PBEsol run on Si: the Si(001) surface with 1 C, 1 O and 2 H added, structure 456922 finished: E − E_start = 0.14 eV